First-principles data

According to r2SCAN, CaLaGa3OS6 (space group P21) (remark: signs depend on the cell's orientation) has a Pockels coefficient r41 of -1.12 pm/V, a Pockels coefficient r63 of -0.96 pm/V, a Pockels coefficient r52 of -0.96 pm/V, a Pockels coefficient r32 of -0.84 pm/V, a Pockels coefficient r22 of -0.39 pm/V and a Pockels coefficient r12 of -0.36 pm/V.